Crystal & Space group & Theory & Result \\
\hline
orthorhombic Cu₃InO₆ & Cmmm & r2SCAN+U & shear elastic modulus 74 GPa; modulus of elasticity in tension 197 GPa \\
NbSiO4 & I41/amd & r2SCAN meta-GGA & largest local moment 0.54 μB; magnetization 0.00 T; energy of the lowest non-ferromagnetic order relative to the ferromagnetic state -13 meV per magnetic atom \\